DFT results

Crystal; Space group; System; Method; Remark; Result
Li adatom on Li-terminated L12 Al3Li(100); -; top atoms shifted to the lowest form found in the cut's own cell; DFT (r2SCAN); "not checked against measurements; this form of the face wouldn't be stable in equilibrium"; "HTST prefactor 7.6 THz; magnitude of the transition-state imaginary frequency ν‡ 3.2 THz"
gaseous AlFI; -; name: fluoroiodoaluminium; binary-encounter-Bethe (BEB) theory on Hartree-Fock orbitals with an ωB97M-V threshold; not checked against measurements; "electron-impact total ionization cross section (TICS) at 70 eV 8.76 Å²; electron-impact total ionization cross section (TICS) at 100 eV 8.18 Å²; electron-impact total ionization cross section (TICS) at 200 eV 6.18 Å²; electron-impact total ionization cross section (TICS) at 500 eV 3.53 Å²; electron-impact total ionization cross section (TICS) at 1000 eV 2.12 Å²"
CHNH₂* → NH₂* + CH* on N/Ti-terminated TiN(100); -; -; r2SCAN+rVV10//rev-vdW-DF2; not checked against measurements; reaction energy with each species adsorbed separately 0.10 eV
Cl adlayer on the Si-terminated TaSi₂(10-12) surface; -; 1.53 nm² cell; optB88-vdW//rev-vdW-DF2; "not checked against measurements; the surface itself rearranges"; "adlayer formation energy per adsorbate at 7.9/nm², with gas-phase Cl₂ as the reference state -2.01 eV; adlayer formation energy per adsorbate at 11.1/nm², with gas-phase Cl₂ as the reference state -1.80 eV"
low-density amorphous InGaZnO₄ (5.53 g/cm³); -; "O atom (bonded to 1 In, 1 Ga and 1 Zn; 3.86 Å from the defect) at interstitial H (charge -1; as a hydroxyl; nearest metals Zn at 2.3 Å, Zn at 2.4 Å, Ga at 3.0 Å, In at 3.0 Å and Zn at 3.0 Å)"; LAK on r2SCAN geometries; "such values missed their lab check; a learned potential made the glass; metals trap two of the electrons, and in HSE06 such forms are almost never as stable as charge +1; includes a lasting rearrangement of the glass"; C_Q (e²qQ/h) of ¹⁷O 5.31 MHz
GeSi₃; P-4m2, tetragonal; substitutional Hf on the Si site, an ordered alloy, on the 2g site with 2 Si + 2 Ge neighbours at a mean 2.38 Å, in the growth that favours it most, with chemical potentials relative to the elements of -1.72 eV for Hf and 0 eV for Si; r2SCAN with HSE06 band edges; "not converged with the cell's size; not checked against measurements"; charge-state -1 formation energy (EF at the VB maximum) 5.08 eV
the gas-phase dissociative ionization e⁻ + BHBr2 → BBr2 + H⁺ + 2 e⁻; -; -; CCSD(T)//ωB97X-D3(BJ); not checked against measurements; thermochemical threshold Eth(0 K) 17.99 eV
α-quartz SiO2(0001) with 9.7 F per nm²; -; "etch step (*O)SiF3 + HF(g) + H2O(g) → *OH + H2O(g) + SiF4(g) (HF breaking the last Si-O back bond, with H2O as the proton's relay; once the site has reacted with 1 HF), 1.44 nm² cell"; r2SCAN+rVV10; the saddle covers only a later part of the step; change in outward dipole moment per cell from the initial surface to the transition state 0.20 e Å
the reaction Rh(cod)* + O* → Rh(cyclo[CCH2CH2CHCHCH2CH2CH])* + OH* on Rh(211); -; cod: 1,5-cyclooctadiene; harmonic transition-state theory on RPBE//rev-vdW-DF2; -; "log10 of the forward rate constant in s⁻¹ at 200 °C, per site at unit coverages -0.8; log10 of the forward rate constant in s⁻¹ at 300 °C, per site at unit coverages 1.6; log10 of the forward rate constant in s⁻¹ at 400 °C, per site at unit coverages 3.2; lg(k_rev/s⁻¹) at 300 °C, site-normalised, unit coverages -0.7"
elementary step SiBr₂Cl* → SiBrCl* + Br* on the Si-terminated (210) surface of TiSi (cell with b < c < a); -; -; harmonic transition-state theory on RPBE//rev-vdW-DF2; -; "log10 of the forward rate constant in s⁻¹ at 200 °C 11.8; log10 of the forward rate constant in s⁻¹ at 300 °C 11.9; log10 of the forward rate constant in s⁻¹ at 400 °C 12.1; lg(k_rev/s⁻¹) at 300 °C, site-normalised, unit coverages 11.2"
amorphous carbon-doped silicon oxide (SiCOH) with a methyl/Si molar ratio of unity (represented by Si₂₂C₂₂O₃₃H₆₆); -; reaction Si-CH3 + H2O → Si-OH + CH4 of one molecule with one Si-CH3 bond, at one 1.85 Å bond picked for a low transition state, with the attacked Si bonded to 2 O and 2 C, and the leaving C to 3 H and 1 Si at angles of 111°, 111° and 113° to the bond; r2SCAN on r2SCAN+rVV10 geometries; "not checked against measurements; the glass is a bond-switching model"; ΔE(free molecule + empty glass → pre-reaction complex) -0.32 eV
pristine tungsten (110) substrate; -; "Cl atom (in AlCl; bonded to Al) of reacted AlCl3 (split into AlCl (on W) and 2 × Cl (on W)), coverage 0.88 per nm²"; PBEsol ΔSCF on r2SCAN+rVV10 geometries; "its lab check passed, but had no case like this; other products may be lower; a charge-transfer final state, so the main line may lie higher"; binding energy of the Cl 2p3/2 photoemission line (zero at the Fermi level, calibrated using one measured line) 198.75 eV
pristine ruthenium (0001) substrate; -; "C atom (bonded to 3 H and C; one of 2 alike) of intact adsorbed iPrOH, coverage 0.99 per nm²"; RPBE ΔSCF on r2SCAN+rVV10 geometries; -; binding energy of the C 1s photoemission line (zero at the Fermi level, calibrated using one measured line) 284.66 eV
Li₂PtH₂; Immm, orthorhombic; r2SCAN structure, axes a < b < c; r2SCAN with spin–orbit coupling + Boltzmann transport with a constant mean free path; "the same calculation in r2SCAN missed its lab check; the mean Hall coefficient's sign depends on the scattering that is assumed; so anisotropic that a polycrystal's value can lie far from the mean; numerically unsure, as it hardly conducts in one direction"; "weak-field ordinary Hall coefficient at 295 K with the magnetic field along the a axis -10.2 ×10⁻¹⁰ m³/C; ordinary RH at 295 K (H ∥ b, low-field limit, negative if electron-like) 4.60 ×10⁻¹⁰ m³/C; low-field ordinary RH (295 K, H ∥ c) 0.647 ×10⁻¹⁰ m³/C; direction-averaged initial slope dρ_H/dB of the ordinary Hall resistivity at 295 K (negative if electron-like) -1.65 ×10⁻¹⁰ m³/C"
ScAl7N8; Cm; Zr on Al's site, an ordered alloy, on the 2a site with 4 N neighbours at a mean 1.91 Å; DFT (r2SCAN); this charge state isn't settled; Bader charge of the Zr atom in charge state -1 1.66 e
amorphous In-Ga-Zn oxide (In:Ga:Zn = 2:2:1); -; In atom (bonded to 6 O at 2.07 to 2.25 Å), defect-free, quenched sample 7; LAK on r2SCAN geometries; "such values missed their lab check, which had only other elements; a learned potential made the glass"; ¹¹⁵In quadrupole coupling C_Q (eQV_zz/h) -141 MHz
RuCp2 adsorbed on bare NiAl(110); -; coverage 1.08 per nm², intact; rev-vdW-DF2; the same calculation in r2SCAN+rVV10 missed its lab check; adsorption energy (negative if bound) -0.56 eV
7-cation-layer free-standing (100) slab of NaCl-type MgO (Fm-3m); -; 3×3 cell, bare, doped with 1 Ca for Mg per 79 Å² cell, dopants in the second cation layer; one-shot HSE06 on r2SCAN+rVV10 orbitals and geometries; the same calculation in r2SCAN+rVV10 missed its lab check; segregation energy from the film's middle (negative if favorable) -0.037 eV per Ca
atomic H adsorbed on bare monoclinic WO3(001); -; coverage 0.92 per nm²; HSE06-D3//r2SCAN+rVV10; "not checked against measurements; the program warned about an electronic state; the gap nearly closes, so it's sensitive to the cell and method"; "adsorption energy (negative if bound) -2.78 eV; E(adsorbate/surface) − E(surface) − ½E(H₂) -0.51 eV"
W₂N; I4₁/amd, tetragonal; random distribution of H on the N sublattice, 3.1 per 100 lattice sites, or 9% of the N sites; r2SCAN on PBEsol geometries; -; "approximate relative contribution of tungsten to the PDOS at EF 94 %; approximate relative contribution of nitrogen to the PDOS at EF 6 %; approximate relative contribution of hydrogen to the PDOS at EF 0.0 %"
the gas-phase dissociation InMe2(NMe2) → InMe(NMe2) + CH3; -; -; B2GP-PLYP-D3(BJ)//ωB97X-D3(BJ); not checked against measurements; BDE at 0 K 2.66 eV
gaseous BHCl2; -; -; PBE0-D3(BJ); -; "molecular dipole 0.47 D; E_HOMO -9.27 eV; calculated HOMO–LUMO energy gap 7.47 eV; zero-point energy 39.0 kJ mol⁻¹; standard molar entropy at 298 K 268 J/(mol K)"
gas-phase ion-pair formation e⁻ + Si(vinyl)F2 → Si(vinyl)F⁺ + F⁻ + e⁻; -; -; CCSD(T)//ωB97X-D3(BJ); not checked against measurements; thermochemical threshold Eth(0 K) 10.49 eV
gas-phase dissociative electron attachment e⁻ + Ru(OMe)3 → Ru(OMe)2 + OCH3⁻; -; -; PBE0-D3(BJ)//ωB97X-D3(BJ); not checked against measurements; thermochemical threshold Eth(0 K) 1.28 eV
1,3-cyclohexadiene adsorbed on hydroxylated α-Al2O3(0001), with 15.3 bridging OH per nm²; -; coverage 0.73 per nm², intact; RPBE-D3//r2SCAN+rVV10; not checked against measurements; adsorption energy (negative if bound) -0.64 eV
IrCp adsorbed on Ir(111) precovered with 5.8 O per nm²; -; 1.03 nm² cell; rev-vdW-DF2; -; "net charge of the adsorbed species by Bader analysis 0.38 e; work function change upon adsorption, ΔΦ -1.37 eV; upper end of the adsorbate's harmonic vibrational spectrum 3158 cm-1"
the gas-phase ion-pair formation e⁻ + TiH2Cl2 → TiH2Cl⁺ (rearranged) + Cl⁻ + e⁻; -; -; B2GP-PLYP-D3(BJ)//ωB97X-D3(BJ); not checked against measurements; thermochemical threshold Eth(0 K) 8.29 eV
GaP; -; substitutional As on the Ga site, charge +2, no free-carrier scattering, 1e20 defects/cm³; HSE06 (partly with r2SCAN force constants) + T-matrix and Boltzmann transport; "the same calculation in r2SCAN missed its lab check on dopants that give free carriers; the defect's scattering is probably a little low"; "loss of lattice thermal conductivity (LTC) at 300 K 24 %; defect-induced thermal resistivity at 300 K 2.7 m K/kW"
bare Si(100), with buckled dimers (p(2×2)) versus dried amorphous SiO2, with strained, exposed Si and 1.4 free OH per nm²; -; initial uptake of GeCl4 with no inhibitor, precursor at 10 Pa; transition-state theory on HSE06-D3(BJ)//r2SCAN+rVV10 (no better than guessing on published processes); "r2SCAN+rVV10 missed its lab check on sticking probabilities; first steps on ideal surfaces, not a film's selectivity; one patch of a glass that a learned potential made; the limits are for a further step that takes 1 s or no time; the slab has a lower form; this approach missed its lab check on selectivity; uptake on bare Si may be too low"; "lower bound on log10 S at 400 °C (S being the uptake rate on bare Si divided by that on dried SiO₂) 3.8; lower bound on log10 S at 500 °C (S being the uptake rate on bare Si divided by that on dried SiO₂) 3.5; lower bound on log10 S at 600 °C (S being the uptake rate on bare Si divided by that on dried SiO₂) 3.2; high end of the range of log10 uptake rate ratios for bare Si over dried SiO₂ at 400 °C 6.9; high end of the range of log10 uptake rate ratios for bare Si over dried SiO₂ at 500 °C 6.8; high end of the range of log10 uptake rate ratios for bare Si over dried SiO₂ at 600 °C 6.2"
Ni + Ta system (two neutral atoms in free space); -; lowest electronic state found, head-on collision, by centre-of-mass energy; scalar-relativistic PBE0; not checked against measurements; "r_min(E = 300 eV) 0.847 Å; r_min(E = 1000 eV) 0.643 Å; r_min(E = 3000 eV) 0.469 Å"
SiO2 on Si3N4 (model 2); -; "N atom (bonded to 3 Si at 1.71 to 1.73 Å; 1.7 Å from the defect's centre; 6.2 Å into the amorphous Si3N4 from the interface) at a Si dangling bond (backed by three N) (charge -1; 5.4 Å into the amorphous Si3N4 from the interface) in a stack"; r2SCAN ΔSCF on HSE06 geometries; "atoms' shifts narrowly missed their lab check; one small model of the interface; the defect has rebonded away from its first site; not converged with the cell's size"; N 1s binding energy shift with respect to the same atom without the defect -0.37 eV
HfZrO₄; Pc, monoclinic; diffusion of interstitial P, an ordered alloy, path: the lowest for long-range travel along one line, charge -1; DFT (PBEsol); "a rival form or path lies close; not checked against measurements"; "lowest eigenvalue of the saddle-point elastic dipole tensor relative to the orientation-averaged ground state (positive for lattice expansion) -9.9 eV; intermediate principal value of the saddle-point elastic dipole tensor relative to the orientation-averaged ground state (positive = expansive) 0.8 eV; max. principal value of the migration dipole tensor, transition state minus orientational average of the ground state (> 0 for expansion) 18.9 eV"